amorphous SiCN:H dielectric whose H atomic fraction is 39% (represented by Si36N22C28H54), reaction Si-H + H2S → Si-SH + H2 of one molecule with one Si-H bond, at one 1.49 Å bond picked as typical, with the attacked Si bonded to H at 1.49, N at 1.74, N at 1.75 and C at 1.88 Å, and the leaving H to 1 Si
functional: r2SCAN+rVV10
remark: not checked against measurements; the glass is a bond-switching model
energy of the unreacted molecule adjacent to the bond vs. the isolated molecule and guest-free glass: -0.24 eV

amorphous oxide with a metal composition of In:Ga:Zn = 1:2:1, Ga atom (bonded to 4 O at 1.84 to 1.89 Å), sample 2, generated by quenching, no defect introduced
functional: r2SCAN with semicore states
remark: such values missed their lab check; a learned potential made the glass
⁷¹Ga quadrupolar coupling constant C_Q: 14.7 MHz

Cu at the Σ19 (116)[1-10] symmetric tilt grain boundary in bcc Mo, substituting for Mo 0.9 Å from the boundary plane, one solute atom per 0.61 nm²
functional: r2SCAN meta-GGA
remark: this method missed its lab check
E_seg relative to a substitutional site in bulk Mo (negative if bound): -1.22 eV

clean monoclinic HfO2(001) surface, C atom (bonded to 3 H and C) of intact adsorbed EtSH, coverage 0.95 × 10¹⁴ cm⁻²
functional: PBEsol ΔSCF on r2SCAN+rVV10 geometries
remark: not checked against measurements; the surface is metastable, as it has a lower form; at best metastable, as a reacted form is lower
C 1s ΔBE vs. C bonded to 3 H and C in EtSH gas: -0.23 eV